Calculated properties

With hybrid DFT (HSE06), we obtain for NdNbO4 (C2/c) (remark: 4f levels left out) a theoretical band gap of 5.3 eV. Calculations on the (12-34) surface of GaCu2Sc3 (P-3m1) with DFT (r2SCAN) yield a surface energy of 1.5 J/m^2. Calculations on In2MnNiO6 (P21/c) (transition: Curie) with HSE06 fit to orders yield a T_C^MFA (HSE06 total-energy mapping) of 110 K, a HSE06 Weiss constant from a fit to ordered spin states of 103 K, a spin-wave bandwidth (HSE06, total-energy mapping) of 52 meV and a spin stiffness D (HSE06, fit to magnetic orderings) of 43 meV Å². Calculations on Hg2MgTe3 (Cc) with hybrid DFT (HSE06) yield a theoretical direct band gap of 1.05 eV. Calculations on FeWSi (F-43m) with derived from AMSET without the carriers' screening of phonons (r²SCAN's bands fitted to HSE06's, with spin-orbit coupling), and from the phonons' Boltzmann equation (r²SCAN) yield an n-type zT_max at 600 K with κ_lat extrapolated from 300 K of 0.146. Calculations on CoScGe (Pnma) with DFT (r2SCAN) yield a lowest mode Grüneisen parameter among Γ-point phonons above 50 cm⁻¹ of 0.60, a −∂ln ω/∂ln V of the highest-frequency phonon at Γ of 1.71, a dω/dP of the highest-frequency Γ-point mode of 4.37 cm⁻¹ per GPa, a highest Γ-point phonon frequency without LO–TO splitting of 296 cm⁻¹, a pressure coefficient of the highest-frequency Raman mode of 4.37 cm⁻¹ per GPa and a bulk modulus under hydrostatic pressure of 115 GPa. Calculations on the (011) surface of TlIn2GaSe4 (I222) with r²SCAN+rVV10 (remark: may be polar) yield a surface energy of 0.6 J/m^2. With Boltzmann equation in the hybrid HSE06, we obtain for Hf2ThN4 (Cmcm) (remark: k-mesh untested) a κ_L anisotropy (max/min) at 300 K from the HSE06 phonon BTE of 1.67, a κ_L along the lowest-κ_L direction (HSE06, 300 K) of 7.10 W/mK and an orientationally averaged κ_ph at T = 300 K from the BTE with HSE06 force constants of 8.73 W/mK. Calculations on Co3Th (R-3m) with DFT (r2SCAN) (remark: the magnetic order is undecided) yield a maximum local moment m_max of 1.54 μB, a μ_0M of 0.00 T, an absolute spin polarisation at the Fermi level of 0.00 % and a magnetic energy difference ΔE = E_other − E_FM (lowest-energy other order) of -1 meV per magnetic atom. With r²SCAN+rVV10, we obtain for the (103) surface of In2TeS2 (I41md) a surface energy of 0.6 J/m^2. With r²SCAN+rVV10, we obtain for ScSbO4 (Cmmm) a bulk modulus K of 198 GPa. Calculations on Bi2MgSnO6 (P21/c) with r²SCAN+rVV10 yield a mean atomic volume of 13 Å^3/atom.